Computed values

Formula	Symmetry	System	Theory	Remark	Result
H/AlN(0001)	-	reaction AlCH3(g) + H* → AlH(CH3)* (insertion in a surface bond) at a surface Al atom, 0.75 ML H coverage, 1.00 nm² surface cell	rev-vdW-DF2//r²SCAN+rVV10	not checked against measurements	adsorption energy before reaction (negative if bound) -2.95 eV; reaction energy (from the separated reactants to the product) -2.60 eV
InGaZnO₄	P2/m, no. 10	N-W pair (N_{O}–W_{In}), Ga and Zn ordered in rows, charge +1, spin 1/2, on the In site with 6 O at a mean 2.19 Å and the O site with 1 Ga and 3 In at a mean 2.15 Å, about Cs symmetry, nucleus: O with 1 W at 2.02 Å, 1 Zn at 2.04 Å and 2 In at 2.22 to 2.23 Å, 2.02 Å from the atom with the most spin, mean of 2 alike	HSE06	sensitive to the k-mesh	isotropic ¹⁷O hyperfine coupling a -2.73 MHz; axial ¹⁷O hyperfine coupling b (A∥ = a + 2b) -4.25 MHz; net spin on the atom (in its Voronoi cell) 0.039 electrons; net p spin on the atom (in its PAW sphere) 0.006 electrons
initially bare monoclinic HfO2(-111), then modified (O replaced by 2 Cl: 0.8 per nm²)	-	recoil ejection of HfCl from the surface, kick along the outward normal to the group HfCl as a whole with ligands that it shared with its neighbours, which has 6 Hf-O and 1 Cl-Hf bonds to the surface and whose Hf lies 2.45 Å below the highest atom, 1.31 nm² cell at 0 K, one trajectory after a recoil of 19.76 eV, the departing fragment being the kicked atoms with any ligands that hung on them, less any that have broken away	r²SCAN molecular dynamics	-	magnetic moment within the departing fragment's atomic spheres (at 13.88 fs) 0.00 μB; magnetic moment within the departing fragment's atomic spheres (at 25.47 fs) 0.00 μB; magnetic moment within the departing fragment's atomic spheres (at 40.42 fs) 0.00 μB; magnetic moment within the departing fragment's atomic spheres (at 56.65 fs) 0.00 μB; magnetic moment within the departing fragment's atomic spheres (at 73.54 fs) 0.00 μB; magnetic moment within the departing fragment's atomic spheres (at 93.47 fs) 0.00 μB
wurtzite GaN	P6₃mc, no. 186	O-vacancy pair (O_{N}–V_{N}), charge +1, spin 1/2, about Cs symmetry, nucleus: Ga with 3 N at 1.94 to 1.97 Å, 3.12 Å from the atom with the most spin, mean of 2 alike	HSE06	-	quadrupole coupling eQVzz/h of ⁶⁹Ga 35.5 MHz; field-gradient asymmetry η 0.29; net spin on the atom (in its Voronoi cell) 0.149 electrons; net s spin on the atom (in its PAW sphere) 0.033 electrons; net p spin on the atom (in its PAW sphere) 0.047 electrons; net d spin on the atom (in its PAW sphere) 0.006 electrons
W–N bond cleavage in WO₂(OH)-NHWO₂OH (a cluster model of an oxidized tungsten nitride surface) by HF₂⁻ in aqueous solution	-	explicit solvation by 3 further H2O, 1 mol dm⁻³ etchant, mechanism in which the metal first coordinates the new ligand	B3LYP-D4/C-PCM	this method missed its lab check; the metal has fewer neighbors than in many solids, so may react far more easily than its film; the metal may hold too few waters; ωB97M-V's barriers on metals are below measured ones; forms with a further bridge, which can be much lower, were left out	Gibbs energy rise at 25 °C (between the two points that set ωB97M-V's barrier) 18.8 kJ/mol
4H-SiC	P6₃mc, no. 186	C-O pair (Cᵢ–Oᵢ), total magnetic moment 0 μB for q = 0 and 1 μB for q = -1, metastable configuration at q = 0	DD-r²SCAN + one-dimensional multiphonon theory with HSE06 coupling	such values missed their lab check badly, and real capture can be far faster	direct multiphonon capture cross-section at 300 K (electron capture at charge 0) 5.5e-19 cm²
Ga vacancy near the interface of Si₃N₄ on the polar faces of Al₀.₂₅Ga₀.₇₅N	-	in Al₀.₂₅Ga₀.₇₅N, 3.9 Å from interface 2 (Al₀.₂₅Ga₀.₇₅N (0001̄), N face, against Si₃N₄), 4 N neighbours	HSE06	one site in one model; a metastable level; the defect moves or rebonds away from this site; this method missed its lab check	transition level above valence band of Al0.25Ga0.75N (+3/+2) 1.21 eV; transition level below conduction band of Al0.25Ga0.75N (+3/+2) 2.51 eV; transition level above valence band of amorphous Si3N4 (+3/+2) 0.78 eV; transition level below conduction band of amorphous Si3N4 (+3/+2) 3.67 eV; transition level above valence band of Al0.25Ga0.75N (+2/+1) 0.82 eV; transition level below conduction band of Al0.25Ga0.75N (+2/+1) 2.90 eV
Ga(CH3)3/GaSb(110) (clean surface)	-	coverage 0.63 per nm², reacted: split into GaC2H6 (on Sb) and CH3 (on Ga), 1 Ga-C bond opened	rev-vdW-DF2//r²SCAN+rVV10	the same calculation in r2SCAN+rVV10 missed its lab check; other products may be lower	reactive adsorption energy from the gas (negative if exothermic) -0.99 eV
amorphous In-Zn oxide (In:Zn = 5:1)	-	In atom (bonded to 5 O; 3.37 Å from the defect) at an O vacancy holding one H (charge +1; as H on metal; the missing O was bonded to 2 In and 1 Zn; nearest metals Zn at 1.9 Å, In at 2.2 Å, In at 2.5 Å, Zn at 3.2 Å and In at 3.2 Å)	LAK on r²SCAN geometries	such values missed their lab check, which had only other elements; a learned potential made the glass	quadrupole coupling C_Q of ¹¹⁵In -217 MHz
the aqueous cleavage of the Ga-N bond of GaCl2(H2O)-NH2 (a cluster model of GaN) by H3PO4	-	3 further explicit waters, etchant at 1 mol/L, a path on which the metal first binds the new group	ωB97M-V/SMD//B3LYP-D4	this method missed its lab check; the change with temperature is unreliable; the metal has fewer neighbors than in many solids, so may react far more easily than its film; the metal may hold too few waters; ωB97M-V's barriers on metals are below measured ones	Gibbs energy barrier at 80 °C (largest rise from the reactants or any minimum reached first) 50.6 kJ/mol; log10 of the Eyring rate per bond in s⁻¹ (80 °C, 1 mol/L of etchant) 5.4; Gibbs energy barrier at 160 °C (largest rise from the reactants or any minimum reached first) 65.9 kJ/mol; log10 of the Eyring rate per bond in s⁻¹ (160 °C, 1 mol/L of etchant) 5.0
V₂AlC	P6₃/mmc, no. 194	Mg interstitial (Mgᵢ)	r2SCAN	not checked against measurements; it pushes an atom of Al off its site	solution energy (against bulk Mg) 4.68 eV
non-crystalline In–Ga–Zn oxide with [In]:[Ga]:[Zn] = 3:1:1	-	O atom (neighbours Ga at 1.90 Å (which has 4 O), In at 2.09 Å (5 O), In at 2.22 Å (6 O), In at 2.43 Å (6 O); 2.0 Å from the defect) at an O vacancy (charge +2; the missing O was bonded to 2 In and 1 Ga; nearest metals Ga at 1.7 Å, In at 2.1 Å, In at 2.3 Å, In at 3.2 Å and Ga at 3.3 Å)	LAK ΔSCF on r²SCAN geometries	not checked against measurements; a learned potential made the glass; without the cell's charged background, about 0.2 eV higher per unit of positive charge	core-level O 1s binding-energy shift (relative to its element's mean in the defect-free film) 0.82 eV
TaI₅(ads) → TaI₄(ads) + I(ads) on Si-terminated TaSi₂(101̄2), CH₃-precovered at 6.5 nm⁻²	-	1.53 nm² surface supercell	RPBE//rev-vdW-DF2	the surface itself rearranges; any barrier to entering the layer is left out	energy of the transition state relative to the gas-phase reactant 0.59 eV
gas-phase ligand-exchange reaction Ti(CH₃)Cl₃ + AlH(CH₃)₂ → TiH(CH₃)Cl₂ + Al(CH₃)₂Cl	-	-	r²SCAN-D4//ωB97X-D3(BJ)	not checked against measurements	reaction enthalpy at 298 K 26.4 kJ/mol
Zn and Hf co-doped wurtzite Al₀.₆₇Sc₀.₃₃N (2.08% and 2.08% of cation sites, respectively)	-	unstressed, one Al₃₀Sc₁₆HfZnN₄₈ SQS, uniform polarity inversion across the flat-layer hexagonal state	PBEsol	not checked against measurements	switching barrier 44.8 meV per formula unit; energy of the reversed state relative to the start, with the dopants left in place 6.0 meV per formula unit; spontaneous polarization (half the charge switched along c) 105.3 μC/cm²
transition state of the gas-phase protolysis Sc(acac)3 + HI → Sc(acac)2I + Hacac	-	singlet path, step 2 of 2; Hacac: acetylacetone (enol), acac: acetylacetonate	ωB97X-D3(BJ)	-	magnitude of the imaginary frequency 39 cm-1; total Hirshfeld charge on the first reactant's atoms 0.35 e